{"compound": "double perovskite Sr2AlSbO6", "system": "(100) facet, terminated by AlSbO4 over Sr2O2, from the bulk band edges", "method": "r²SCAN", "VBM depth below vacuum [eV]": 6.1}
{"compound": "PdPS", "space_group": "Pbcn, no. 60", "system": "V_S center, growth conditions most conducive to defect formation", "method": "r2SCAN+rVV10 with HSE06 band edges", "remark": "further charges may be stable", "charge-state 0 formation energy (E_F at the VB maximum) [eV]": 2.26, "charge-state -2 formation energy (E_F at the VB maximum) [eV]": 5.98}